{"formula": "tetragonal copper(I) phosphate (Cu₃PO₄)", "sg": "No. 121", "case": "free carriers (electrons)", "xc": "HSE06 with spin–orbit coupling", "Seebeck coefficient S at T = 900 K and doping concentration 1e+18 cm⁻³ [uV/K]": -528, "Seebeck coefficient S at T = 900 K and doping concentration 1e+19 cm⁻³ [uV/K]": -334, "Seebeck coefficient S at T = 900 K and doping concentration 1e+20 cm⁻³ [uV/K]": -153}
{"formula": "orthorhombic AgPS", "sg": "No. 62", "case": "free carriers (electrons)", "xc": "r²SCAN with spin–orbit coupling", "remark": "The undoped crystal's own electrons and holes change the coefficient by 10 μV/K or more up to 10¹⁹ per cm³ at 600 K and up to 10²⁰ at 900 K, and the second set's often at heavier doping and lower temperature too. Those values hang on the gap, and on giving electrons and holes the same relaxation time. r2SCAN usually makes a gap too narrow. HSE06 gives these bands a gap of 0.89 eV", "Seebeck coefficient S at T = 900 K and doping concentration 1e+18 cm⁻³ [uV/K]": -91, "Seebeck coefficient S at T = 900 K and doping concentration 1e+19 cm⁻³ [uV/K]": -172, "Seebeck coefficient S at T = 900 K and doping concentration 1e+20 cm⁻³ [uV/K]": -276, "Seebeck coefficient S at T = 900 K and doping concentration 1e+21 cm⁻³ [uV/K]": -93}
{"formula": "Sr3SbN", "sg": "P63/mmc", "case": "holes", "xc": "r²SCAN with spin–orbit coupling", "Seebeck coefficient S at T = 900 K and doping concentration 1e+18 cm⁻³ [uV/K]": 523, "Seebeck coefficient S at T = 900 K and doping concentration 1e+19 cm⁻³ [uV/K]": 331, "Seebeck coefficient S at T = 900 K and doping concentration 1e+20 cm⁻³ [uV/K]": 167, "Seebeck coefficient S at T = 900 K and doping concentration 1e+21 cm⁻³ [uV/K]": 80}
{"formula": "monoclinic Cd₂PSb₃Sn₂", "sg": "No. 5", "case": "free carriers (electrons)", "xc": "r²SCAN with spin–orbit coupling", "remark": "The undoped crystal's own electrons and holes change the coefficient by 10 μV/K or more up to 10¹⁸ per cm³ at 600 K and up to 10¹⁹ at 900 K, and the second set's often at heavier doping and lower temperature too. Those values hang on the gap, and on giving electrons and holes the same relaxation time. r2SCAN usually makes a gap too narrow. HSE06 gives these bands a gap of 0.26 eV", "Seebeck coefficient S at T = 900 K and doping concentration 1e+18 cm⁻³ [uV/K]": -88, "Seebeck coefficient S at T = 900 K and doping concentration 1e+19 cm⁻³ [uV/K]": -149, "Seebeck coefficient S at T = 900 K and doping concentration 1e+20 cm⁻³ [uV/K]": -157}
{"formula": "SrMg2O3", "sg": "Immm", "case": "electrons", "xc": "r²SCAN with spin–orbit coupling", "Seebeck coefficient S at T = 900 K and doping concentration 1e+18 cm⁻³ [uV/K]": -546, "Seebeck coefficient S at T = 900 K and doping concentration 1e+19 cm⁻³ [uV/K]": -350, "Seebeck coefficient S at T = 900 K and doping concentration 1e+20 cm⁻³ [uV/K]": -177, "Seebeck coefficient S at T = 900 K and doping concentration 1e+21 cm⁻³ [uV/K]": -75}
{"formula": "cubic Ba₂O₆SeSr", "sg": "No. 225", "case": "mobile holes (h⁺)", "xc": "HSE06 with spin–orbit coupling", "Seebeck coefficient S at T = 900 K and doping concentration 1e+18 cm⁻³ [uV/K]": 867, "Seebeck coefficient S at T = 900 K and doping concentration 1e+19 cm⁻³ [uV/K]": 669, "Seebeck coefficient S at T = 900 K and doping concentration 1e+20 cm⁻³ [uV/K]": 470, "Seebeck coefficient S at T = 900 K and doping concentration 1e+21 cm⁻³ [uV/K]": 272}
{"formula": "monoclinic Ba₂SrWO₆ (barium strontium tungsten oxide)", "sg": "No. 12", "case": "mobile holes (h⁺)", "xc": "HSE06 with spin–orbit coupling", "Seebeck coefficient S at T = 900 K and doping concentration 1e+18 cm⁻³ [uV/K]": 847, "Seebeck coefficient S at T = 900 K and doping concentration 1e+19 cm⁻³ [uV/K]": 649, "Seebeck coefficient S at T = 900 K and doping concentration 1e+20 cm⁻³ [uV/K]": 451, "Seebeck coefficient S at T = 900 K and doping concentration 1e+21 cm⁻³ [uV/K]": 257}
{"formula": "triclinic C₃H₄LiN₇O", "sg": "No. 2", "case": "free carriers (electrons)", "xc": "r²SCAN with spin–orbit coupling", "Seebeck coefficient S at T = 900 K and doping concentration 1e+18 cm⁻³ [uV/K]": -698, "Seebeck coefficient S at T = 900 K and doping concentration 1e+19 cm⁻³ [uV/K]": -500, "Seebeck coefficient S at T = 900 K and doping concentration 1e+20 cm⁻³ [uV/K]": -302, "Seebeck coefficient S at T = 900 K and doping concentration 1e+21 cm⁻³ [uV/K]": -113}
{"formula": "hexagonal rubidium zinc fluoride", "case": "mobile holes (h⁺)", "xc": "r²SCAN with spin–orbit coupling", "remark": "The holes are so heavy that they may hop rather than move in bands, which the calculation assumes", "Seebeck coefficient S at T = 900 K and doping concentration 1e+18 cm⁻³ [uV/K]": 855, "Seebeck coefficient S at T = 900 K and doping concentration 1e+19 cm⁻³ [uV/K]": 656, "Seebeck coefficient S at T = 900 K and doping concentration 1e+20 cm⁻³ [uV/K]": 458, "Seebeck coefficient S at T = 900 K and doping concentration 1e+21 cm⁻³ [uV/K]": 256}
{"formula": "rhombohedral CCl₂Lu₂", "sg": "No. 166", "case": "mobile holes (h⁺)", "xc": "r²SCAN with spin–orbit coupling", "remark": "The undoped crystal's own electrons and holes change the coefficient by 10 μV/K or more up to 10¹⁹ per cm³ at 900 K, and the second set's often at heavier doping and lower temperature too. Those values hang on the gap, and on giving electrons and holes the same relaxation time. r2SCAN usually makes a gap too narrow. HSE06 gives these bands a gap of 1.68 eV", "Seebeck coefficient S at T = 900 K and doping concentration 1e+18 cm⁻³ [uV/K]": 226, "Seebeck coefficient S at T = 900 K and doping concentration 1e+19 cm⁻³ [uV/K]": 638, "Seebeck coefficient S at T = 900 K and doping concentration 1e+20 cm⁻³ [uV/K]": 452, "Seebeck coefficient S at T = 900 K and doping concentration 1e+21 cm⁻³ [uV/K]": 254}
{"formula": "monoclinic disodium cyanamide (Na₂CN₂)", "sg": "No. 12", "case": "free carriers (electrons)", "xc": "HSE06 with spin–orbit coupling", "Seebeck coefficient S at T = 900 K and doping concentration 1e+18 cm⁻³ [uV/K]": -591, "Seebeck coefficient S at T = 900 K and doping concentration 1e+19 cm⁻³ [uV/K]": -394, "Seebeck coefficient S at T = 900 K and doping concentration 1e+20 cm⁻³ [uV/K]": -204, "Seebeck coefficient S at T = 900 K and doping concentration 1e+21 cm⁻³ [uV/K]": -64}
{"formula": "triclinic Nb₂Se₉ (niobium selenide)", "sg": "No. 2", "case": "free carriers (electrons)", "xc": "HSE06 with spin–orbit coupling", "Seebeck coefficient S at T = 900 K and doping concentration 1e+18 cm⁻³ [uV/K]": -727, "Seebeck coefficient S at T = 900 K and doping concentration 1e+19 cm⁻³ [uV/K]": -531, "Seebeck coefficient S at T = 900 K and doping concentration 1e+20 cm⁻³ [uV/K]": -333, "Seebeck coefficient S at T = 900 K and doping concentration 1e+21 cm⁻³ [uV/K]": -136}